DFT results

We ran r2SCAN shifted to the HSE06 gap on Na$_{2}$Cu$_{3}$O$_{4}$ (C2/m) and found that its refractive index at long wavelengths is 2.18, its electronic permittivity is 4.76, its refractive index at 589 nm is 2.32, its birefringence at long wavelengths is 0.417, its birefringence at 589 nm is 0.568 and its Abbe number is 9.4.

We ran r²SCAN on LiPrGe$_{2}$ (Pnma) and found that its elastic constant (C44) is 54.3 GPa, its elastic constant (C55) is 39.4 GPa and its elastic constant (C66) is 62.5 GPa.

When Cs2Mg3ScF12 (R-3m) is calculated with HSE, the calculated band gap is 0.00 eV.

We ran r2SCAN+rVV10 on ZnGaSnSb$_{3}$ (Imm2) and found that its permittivity at 633 nm (ε1) is 13 and its permittivity at 633 nm (ε2) is 13.

When C$_{28}$H$_{22}$Ag$_{2}$Cl$_{2}$O$_{8}$ (P-1) is calculated with r2SCAN+rVV10, the elastic constant (C44) is 6.0 GPa, the elastic constant (C55) is 5.9 GPa, the elastic constant (C66) is 8.5 GPa, the elastic constant (C14) is -0.8 GPa, the elastic constant (C15) is 1.5 GPa and the elastic constant (C16) is -2.3 GPa.

When ScCu$_{6}$Si$_{2}$ (P4/mmm) is calculated with r²SCAN, the absorption of a small sphere in water (400 to 700 nm) is 19 μm²/μm³ and the absorption of a small sphere in water (700 to 1350 nm) is 4.6 μm²/μm³.

We ran r²SCAN on ordered Ba$_{0.5}$Sr$_{0.5}$Mg (Fm-3m) and found that its states at the Fermi level per eV per atom of its element (Ba 5d) is 1.38 and its states at the Fermi level per eV per atom of its element (Sr 4d) is 0.89.

We ran r²SCAN on YCoC$_{2}$ (Amm2) and found that its absorption of a small sphere in water (400 to 700 nm) is 13 μm²/μm³ and its absorption of a small sphere in water (700 to 1350 nm) is 8.3 μm²/μm³.

We ran r2SCAN+rVV10 on Ag$_{2}$ScSn$_{3}$Te$_{6}$ (C2/m) and found that its nearest neighbours (Sc–Te) is 2.93 Å, its nearest neighbours (Ag–Te) is 2.98 Å and its nearest neighbours (Sn–Te) is 3.04 Å.

We ran r²SCAN on Na3LiZr2S6 (C2/m) and found that its mean Bader basin volume (Na) is 9.0 Å³, its mean Bader basin volume (Li) is 3.8 Å³, its mean Bader basin volume (Zr) is 12.4 Å³ and its mean Bader basin volume (S) is 31.3 Å³.

When SrMg2ReN4 (Pmn21) is calculated with r2SCAN shifted to the HSE06 gap, the refractive index at long wavelengths is 2.66, the electronic permittivity is 7.06, the refractive index at 589 nm is 2.15, the birefringence at long wavelengths is 0.170, the birefringence at 589 nm is 0.392 and the onset of direct absorption at 1 per μm is 1.22 eV.

We ran r²SCAN on SrCoNiGe2 (I-4m2) and found that its resistivity times mean free path along worst axis is 28.4 ×10⁻¹⁶ Ω m².